Simulation summary

Q: What does SCAN give for Mg2YSi2 (magnesium yttrium silicide) [P4/mmm, #123] (-0.8% biaxial strain in the (001) plane)?
A: The density of states within about 0.2 eV of the Fermi level is 0.323 states/eV per atom.

Q: What does DFT-PBEsol give for ordered SnS0.6Se0.4 [C2/m, #12] (remark: without LO-TO splitting)?
A: The highest zone-center phonon frequency is 196 cm-1.